Relaxed structures from a DFT study of interstitial H near the interface of orthorhombic Hf0.5Zr0.5O2(100) on amorphous Al2O3

They can include metastable forms and reference structures, such as a clean host or a free molecule. Learned potentials proposed many of the starting structures, and made any amorphous part.

A periodic cell (Al108HHf50O362Zr50, net moment 1 μB), relaxed in HSE06:
571
Lattice="11.3553 11.343 0 -11.2586 11.343 0 0 0 24.4208" pbc="T T T"
O -7.69 8.173 0.12
O 3.616 8.173 0.118
O -3.767 8.668 0.103
O 7.544 8.663 0.099
O -6.824 10.778 0.096
O 4.481 10.778 0.094
O -5.056 12.941 0.096
O 6.251 12.943 0.095
O -4.146 15.307 0.052
O 7.16 15.307 0.051
O 1.38 3.391 0.168
O -2.677 6.101 0.171
O 1.43 14.735 0.168
O -6.557 15.836 0.231
O 4.75 15.837 0.232
O -2.628 17.443 0.171
O -1.231 10.068 0.393
O 10.076 10.066 0.393
O -0.17 6.456 0.515
O -9.499 10.989 0.519
O 1.808 10.989 0.519
O -2.282 13.526 0.491
O 9.03 13.528 0.496
O -0.122 17.8 0.513
Zr -4.896 11.114 0.947
Zr 6.408 11.116 0.947
Zr -2.438 4.246 1.15
Zr 4.146 6.383 1.055
Zr -9.348 12.981 1.133
Zr 1.96 12.981 1.133
Zr 4.195 17.726 1.058
Zr -0.203 8.308 1.231
Zr -2.39 15.588 1.151
Zr -0.155 19.651 1.236
Hf 1.077 5.064 1.418
Hf 1.125 16.407 1.418
Hf -3.75 7.211 1.505
Hf -8.06 9.733 1.463
Hf 3.247 9.733 1.462
Hf -5.721 14.387 1.466
Hf 5.587 14.388 1.466
Hf -3.701 18.553 1.504
Hf -1.389 11.959 1.552
Hf 9.917 11.958 1.553
O -7.482 13.173 1.803
O 3.825 13.173 1.803
O -3.153 10.961 1.961
O 8.152 10.96 1.96
O -0.659 4.054 2.08
O 1.537 8.613 2.074
O -0.61 15.396 2.079
O 1.586 19.958 2.077
O -5.379 6.188 2.237
O 5.928 6.187 2.235
O -1.857 7.926 2.42
O -1.81 19.268 2.421
O 0.415 1.145 2.489
O 2.796 5.649 2.521
O -6.221 10.221 2.465
O 5.086 10.222 2.464
O 0.464 12.489 2.489
O 2.844 16.993 2.522
O -3.953 14.76 2.562
O 7.354 14.76 2.562
O -7.452 8.008 2.737
O 3.855 8.008 2.736
O -5.207 12.567 2.708
O 6.1 12.567 2.708
O 1.625 3.406 2.788
O -2.94 5.671 2.797
O 1.673 14.751 2.79
O -2.892 17.014 2.797
O -0.755 10.298 2.877
O -0.708 21.639 2.878
O 0.382 6.423 3.092
O -4.206 8.553 3.098
O 7.1 8.552 3.097
O -8.658 10.955 3.116
O 2.649 10.955 3.115
O 0.428 17.768 3.091
O -1.861 13.125 3.208
O 9.446 13.123 3.209
O -6.378 15.301 3.213
O 4.929 15.302 3.214
Zr -2.513 9.657 3.708
Zr 8.792 9.657 3.708
Zr -6.912 11.981 3.726
Zr 4.395 11.981 3.726
Zr -0.159 2.894 3.779
Zr 2.113 7.433 3.787
Zr -0.111 14.237 3.78
Zr 2.162 18.777 3.789
Zr -4.715 5.133 3.863
Zr -4.668 16.476 3.862
Hf 3.074 4.089 4.115
Hf -1.42 6.371 4.076
Hf -5.976 8.653 4.088
Hf 5.33 8.653 4.088
Hf -10.502 10.899 4.103
Hf 0.805 10.899 4.102
Hf -3.697 13.19 4.077
Hf 7.61 13.19 4.078
Hf 3.123 15.432 4.116
Hf -1.373 17.715 4.077
O -3.568 11.123 4.632
O 7.739 11.123 4.633
O -8.062 13.372 4.631
O 3.245 13.372 4.632
O -1.283 4.344 4.669
O -5.847 6.622 4.707
O 5.459 6.622 4.705
O 0.962 8.868 4.654
O -1.234 15.689 4.669
O 1.01 20.21 4.657
O 0.159 1.287 5.124
O 2.421 5.832 5.122
O -2.081 8.106 5.086
O -6.607 10.395 5.116
O 4.7 10.395 5.116
O 0.207 12.631 5.124
O 2.469 17.175 5.122
O -2.034 19.45 5.089
O -4.313 14.883 5.182
O 6.994 14.882 5.182
O 1.325 3.551 5.412
O -3.2 5.833 5.381
O -7.74 8.127 5.386
O 3.567 8.127 5.384
O -0.915 10.373 5.449
O -5.44 12.643 5.378
O 5.867 12.643 5.379
O 1.374 14.894 5.414
O -3.153 17.177 5.38
O -0.866 21.715 5.451
O -0.166 6.581 5.807
O -4.667 8.868 5.796
O 6.639 8.868 5.797
O -9.202 11.099 5.83
O 2.105 11.1 5.83
O -2.403 13.382 5.823
O 8.903 13.38 5.824
O -6.901 15.651 5.838
O 4.406 15.651 5.838
O -0.119 17.925 5.808
Zr -2.553 4.087 6.413
Zr 4.234 6.368 6.408
Zr -0.291 8.634 6.406
Zr -4.791 10.904 6.391
Zr 6.516 10.903 6.393
Zr -9.301 13.132 6.407
Zr 2.006 13.132 6.408
Zr -2.505 15.432 6.413
Zr 4.282 17.711 6.41
Zr -0.244 19.977 6.408
Hf 0.968 5.149 6.725
Hf -3.537 7.426 6.712
Hf -8.044 9.701 6.745
Hf 3.265 9.702 6.744
Hf -1.274 11.964 6.727
Hf 10.033 11.962 6.729
Hf -5.76 14.222 6.746
Hf 5.546 14.222 6.747
Hf 1.015 16.492 6.727
Hf -3.488 18.769 6.714
O -0.722 3.998 7.309
O -5.223 6.275 7.257
O 6.084 6.276 7.257
O 1.539 8.603 7.305
O -2.989 10.838 7.317
O 8.317 10.837 7.322
O -7.473 13.073 7.307
O 3.834 13.074 7.308
O -0.674 15.341 7.307
O 1.585 19.948 7.309
O 0.461 1.119 7.73
O 2.736 5.676 7.706
O 0.51 12.463 7.73
O 2.783 17.019 7.705
O -1.776 7.959 7.76
O -6.252 10.213 7.793
O 5.055 10.213 7.795
O -3.992 14.763 7.756
O 7.315 14.762 7.755
O -1.728 19.303 7.766
O -2.852 5.679 7.988
O -7.405 7.963 8.006
O 3.902 7.964 8.005
O -0.658 10.211 8.041
O -5.113 12.503 8.042
O 6.193 12.503 8.045
O -2.804 17.023 7.986
O -0.612 21.553 8.045
O 1.616 3.398 8.058
O 1.662 14.743 8.064
O 0.39 6.307 8.448
O -4.128 8.53 8.448
O 7.178 8.527 8.451
O -8.608 10.821 8.499
O 2.698 10.823 8.498
O -1.844 13.124 8.482
O 9.462 13.124 8.482
O -6.349 15.336 8.487
O 4.957 15.338 8.487
O 0.437 17.648 8.451
Zr -4.67 5.162 9.011
Zr 2.131 7.388 9.01
Zr -6.863 11.928 9.05
Zr -4.623 16.508 9.011
Zr 2.177 18.73 9.014
Zr -0.188 2.866 9.05
Zr -2.454 9.716 9.082
Zr 8.853 9.714 9.089
Zr 4.443 11.928 9.052
Zr -0.144 14.215 9.053
Hf -10.472 10.809 9.306
Hf 0.835 10.821 9.301
Hf 3.111 4.006 9.369
Hf -1.413 6.394 9.353
Hf -5.91 8.579 9.404
Hf 5.396 8.577 9.408
Hf -3.642 13.196 9.419
Hf 7.666 13.194 9.42
Hf 3.157 15.352 9.372
Hf -1.366 17.736 9.357
O -5.909 6.542 9.829
O 5.386 6.539 9.829
O 0.953 8.817 9.927
O -8.044 13.317 9.949
O 3.259 13.318 9.95
O 0.999 20.154 9.935
O -1.216 4.373 10
O -3.576 11.176 9.98
O 7.733 11.175 9.985
O -1.183 15.713 9.996
O 2.462 5.737 10.239
O 2.522 17.086 10.238
O 0.212 1.193 10.297
O 0.26 12.545 10.297
O -4.218 14.938 10.338
O 7.097 14.938 10.337
O -1.993 8.122 10.414
O -1.945 19.462 10.427
O -3.226 5.889 10.546
O -6.548 10.337 10.508
O 4.756 10.337 10.509
O -3.184 17.236 10.541
O -0.985 10.44 10.637
O 10.322 10.432 10.642
O 1.32 3.482 10.722
O -7.76 8.066 10.665
O 3.538 8.065 10.666
O -5.506 12.694 10.721
O 5.801 12.693 10.722
O 1.366 14.839 10.737
O -4.509 8.903 11.005
O 6.798 8.902 11.005
O -0.173 6.62 11.175
O -9.177 10.932 11.194
O 2.121 10.935 11.195
O -2.359 13.368 11.165
O 8.955 13.371 11.165
O -6.886 15.584 11.229
O 4.432 15.582 11.227
O -0.125 17.956 11.179
Zr -9.38 12.905 11.531
Zr 1.925 12.912 11.533
Zr 4.108 6.282 11.638
Zr -0.238 8.761 11.65
Zr -2.632 15.506 11.649
Zr 4.167 17.623 11.633
Zr -2.675 4.162 11.652
Zr -4.783 10.864 11.702
Zr 6.525 10.86 11.705
Zr -0.197 20.095 11.668
Hf 0.803 5.059 11.886
Hf 0.849 16.409 11.921
Hf -3.421 7.421 11.961
Hf -3.37 18.764 11.971
Hf -7.908 9.542 12.115
Hf 3.392 9.545 12.116
Hf -1.248 11.959 12.18
Hf 10.061 11.955 12.179
Hf -5.935 14.074 12.226
Hf 5.375 14.072 12.228
O -5.393 6.85 12.34
O 5.905 6.852 12.336
O -0.851 4.133 12.655
O 2.355 5.934 12.73
O -2.864 10.687 12.715
O 8.449 10.682 12.718
O -0.809 15.464 12.658
O 2.436 17.259 12.732
O 1.508 8.543 12.791
O -7.847 13.327 12.77
O 3.463 13.324 12.768
O 1.569 19.884 12.781
O 0.388 1.65 12.928
O 0.434 12.988 12.931
O -4.159 14.719 12.959
O 7.15 14.726 12.96
O -2.987 5.711 13.096
O -1.623 8.091 13.127
O -0.187 10.357 13.116
O -2.958 17.045 13.082
O -0.122 21.705 13.111
O -6.092 9.791 13.185
O 5.203 9.796 13.182
O -5.158 12.252 13.215
O 6.156 12.253 13.216
O -1.561 19.427 13.169
O -7.484 7.714 13.436
O 3.815 7.711 13.432
O -3.908 8.256 13.834
O 7.384 8.263 13.824
O -1.878 1.981 13.907
Al -0.341 2.99 13.943
O 1.365 3.881 13.913
Al -5.672 7.809 13.889
Al 5.625 7.813 13.886
O -8.426 10.444 13.903
O 2.87 10.444 13.903
O -1.83 13.318 13.914
Al -0.294 14.328 13.949
O 1.418 15.21 13.921
Al 2.109 7.168 14.048
Al 2.164 18.506 14.032
Al -2.628 9.512 14.082
Al 8.676 9.502 14.089
O 4.461 15.144 14.145
O -6.85 15.153 14.136
Al 2.887 2.913 14.193
Al 1.201 9.918 14.198
Al 2.941 14.243 14.199
Al 1.259 21.267 14.194
Al -3.341 14.074 14.361
Al 7.965 14.073 14.361
O 0.382 17.694 14.381
O 0.312 6.381 14.468
Al -3.623 5.751 14.742
Al -1.127 7.363 14.738
Al -3.581 17.097 14.73
O -5.376 6.087 14.789
O 5.924 6.091 14.79
Al -4.857 11.672 14.843
Al 6.446 11.672 14.846
Al -1.016 18.723 14.832
Al -7.084 9.942 15.007
Al 4.211 9.951 15.01
Al 4.471 5.184 15.2
Al 4.525 16.523 15.2
O 1.583 8.43 15.291
O 7.767 10.547 15.271
O -3.524 10.553 15.27
O 1.619 19.769 15.278
O -3.218 4.147 15.409
Al 0.964 4.972 15.402
O 2.754 5.824 15.355
O -1.271 9.058 15.403
O -3.168 15.495 15.405
Al 1.017 16.32 15.396
O 2.806 17.167 15.362
O -1.245 20.459 15.412
O -6.021 8.527 15.492
O 5.271 8.532 15.49
O -4.257 13.154 15.495
O 7.051 13.153 15.497
O -0.505 3.881 15.584
O -10.515 10.984 15.642
O 0.776 10.975 15.643
O 2.402 13.432 15.558
O -8.906 13.461 15.564
O -0.457 15.235 15.584
O -2.382 6.603 15.734
O -2.374 17.969 15.728
O -6.238 11.315 15.811
O 5.061 11.323 15.81
O -8.061 9.918 16.525
O 3.238 9.935 16.53
Al 1.715 12.236 16.514
Al -9.587 12.253 16.512
Al -1.942 4.004 16.648
Al -0.289 9.963 16.592
Al -1.896 15.347 16.647
Al -0.235 21.333 16.596
H -0.306 18.555 16.702
Al 2.252 19.976 16.942
O 4.437 4.897 16.952
Al -5.177 8.15 16.998
Al 6.112 8.158 16.997
Al 2.208 8.639 16.952
Al -3.091 10.308 16.964
Al 8.222 10.305 16.959
O 4.501 16.245 16.954
O 1.161 5.234 17.224
Al -3.929 13.336 17.19
Al 7.38 13.333 17.191
O 1.225 16.551 17.231
O -2.224 2.339 17.263
O -3.444 8.634 17.334
O 7.85 8.633 17.341
O -2.177 13.683 17.264
O -4.652 6.464 17.429
O -1.488 10.911 17.445
O -4.629 17.811 17.437
Al 2.914 5.662 17.481
O 9.82 10.919 17.458
Al -6.964 10.988 17.494
Al 4.34 11 17.497
Al 2.974 17.001 17.478
Al -2.748 6.882 17.677
Al -2.746 18.217 17.669
O 0.482 1.391 17.753
O 3.083 7.381 17.778
O 0.714 9.164 17.815
O -3.944 11.646 17.766
O 7.366 11.642 17.766
O 0.527 12.731 17.753
O 3.123 18.722 17.778
O 0.769 20.523 17.821
O -5.959 9.413 17.932
O 5.337 9.42 17.933
O -8.469 11.962 17.858
O 2.835 11.969 17.864
O -4.811 14.576 17.887
O 6.501 14.571 17.893
Al -5.333 16.204 17.913
Al 5.996 16.206 17.909
O -2.324 5.081 17.989
O -2.276 16.432 17.985
Al -1.186 1.225 18.181
Al -1.14 12.56 18.18
O -0.98 7.148 18.268
O -0.924 18.492 18.261
Al 0.209 5.846 18.601
Al 0.286 17.172 18.613
O -6.2 11.637 19.003
O 5.109 11.649 19.001
Al -9.615 12.414 19.179
Al 1.689 12.418 19.181
O 3.098 5.337 19.302
Al 0.042 8.333 19.314
O 3.144 16.682 19.304
Al 0.121 19.699 19.332
O 1.208 6.991 19.495
Al -4.373 11.443 19.476
Al 6.933 11.445 19.476
O 1.257 18.338 19.497
Al -6.314 9.215 19.616
Al 4.987 9.213 19.617
O -3.328 6.806 19.727
O -5.402 16.285 19.678
O 5.906 16.286 19.675
O -3.273 18.149 19.717
O -1.137 2.082 19.767
O 1.66 2.827 19.756
O -0.466 4.713 19.77
Al 3.048 7.238 19.767
O -8.09 9.194 19.846
O 3.213 9.193 19.845
O -1.09 13.43 19.763
O 1.707 14.174 19.756
O -0.419 16.057 19.772
Al 3.106 18.581 19.767
O -6.321 7.475 19.871
O 4.985 7.475 19.872
Al -2.274 5.132 19.959
O -10.781 11.174 19.991
O 0.523 11.182 19.992
Al -2.229 16.471 19.96
O -1.476 8.899 20.145
O -2.526 11.494 20.076
O 8.776 11.49 20.086
O -1.414 20.236 20.142
Al 3.033 3.874 20.25
O -3.193 3.691 20.319
Al -5.002 6.46 20.349
Al 6.306 6.462 20.346
O -6.824 14.177 20.334
O 4.483 14.178 20.335
O -3.147 15.032 20.315
Al 3.083 15.218 20.251
Al 0.06 3.177 20.408
O -4.911 10.014 20.366
O 6.39 10.016 20.364
Al -6.814 12.42 20.446
Al 4.489 12.422 20.447
O -4.476 12.975 20.364
O 6.832 12.976 20.366
Al 0.108 14.517 20.41
O -8.495 11.879 20.511
O 2.809 11.879 20.513
Al -4.997 14.724 20.479
Al 6.312 14.724 20.474
Al -2.684 13.299 20.644
Al 8.623 13.3 20.647
Al -1.072 10.59 20.671
Al 10.232 10.594 20.671
Al -9.247 10.237 20.759
Al 2.051 10.234 20.755
O 0.823 8.933 20.979
O 0.885 20.275 20.987
Al -2.401 7.694 21.15
Al -2.347 19.037 21.153
O -1.987 5.988 21.566
O -1.939 17.329 21.564
O 3.035 7.165 21.813
O 3.086 18.508 21.814
O 2.491 4.288 21.939
O 2.54 15.631 21.941
O -3.566 8.712 22.039
O 7.743 8.713 22.033
O -6.263 11.641 21.972
O 5.041 11.642 21.972
O 0.192 2.745 22.12
O -4.888 6.26 22.085
Al -4.993 10.295 22.117
Al 6.311 10.297 22.116
O 0.241 14.089 22.121
O -4.832 17.602 22.082
O -5.038 14.872 22.29
O 6.266 14.874 22.287
O 0.464 6.354 22.45
Al 0.266 8.111 22.417
O -8.521 10.09 22.426
O 2.782 10.088 22.423
O -1.018 10.556 22.424
O 10.291 10.552 22.423
O -2.539 13.407 22.411
O 8.767 13.406 22.415
O 0.514 17.695 22.448
Al 0.318 19.453 22.422
O -6.011 8.889 22.567
O 5.296 8.888 22.566
Al 2.122 5.898 22.651
Al 2.173 17.241 22.653
Al -7.713 8.546 22.812
Al 3.593 8.546 22.809
Al 1.768 2.971 22.916
O -1.445 7.979 22.901
Al 1.817 14.315 22.917
O -1.396 19.32 22.896
Al -4.711 7.781 23.118
Al 6.597 7.78 23.115
Al -7.624 11.482 23.112
Al 3.679 11.48 23.109
Al -1.249 5.996 23.296
Al -1.2 17.337 23.297
Al -1.138 2.464 23.429
Al -2.465 9.575 23.414
Al 8.841 9.575 23.414
O -3.891 10.86 23.406
O 7.414 10.858 23.406
O -8.543 12.939 23.39
O 2.763 12.939 23.391
Al -3.98 13.846 23.395
Al -1.089 13.806 23.428
Al 7.321 13.849 23.391
Al -5.204 16.331 23.414
Al 6.102 16.331 23.414
O -1.272 4.221 23.783
O 0.806 8.934 23.841
Al 0.236 10.671 23.83
O -1.224 15.563 23.782
O 0.855 20.276 23.845
Al 0.285 22.014 23.832
O -0.178 1.087 24.236
O -0.129 12.432 24.237
O -5.385 6.685 24.34
O 5.922 6.684 24.336
O 2.425 5.825 24.378
O 2.474 17.169 24.379
